| crystal | symmetry | system | method | ionization potential [eV] | experimental value |
|---|---|---|---|---|---|
| cinnabar CdTe (10-10) surface | P3121, #152 | d_slab = 17.0 Å | DFT-PBE | 4.8 | CdTe (F-43m): ionisation energy 5.8 eV |
| Sc2InN3 (10-10) surface | P-3m1, #164 | d_slab = 8.4 Å | DFT (r2SCAN) | 3.7 | - |
| In3Al2As4Sb | R3m | (11-20) surface, 8.6 Å film | PBE+D3 | 4.9 | - |
| rocksalt MgS (001) surface | - | d_slab = 15.5 Å | DFT (r2SCAN) | 5.7 | - |
| rocksalt BaSe (110) surface | Fm-3m, #225 | d_slab = 11.6 Å | PBEsol+D3 | 3.8 | BaSe (cubic, Fm-3m): ionisation energy 4.7 eV (298 K, photoelectric threshold) |
| Ge5C (11-20) surface | P3m1, #156 | d_slab = 7.5 Å | DFT (LDA) | 4.7 | - |
| Cd2ZnTe3 (11-20) surface | P3m1, #156 | d_slab = 6.8 Å | HSE06@PBE | 5.8 | - |
| monoclinic ZrO2 | P21/c | (010) surface, 5.2 Å film | HSE06@PBE | 5.1 | - |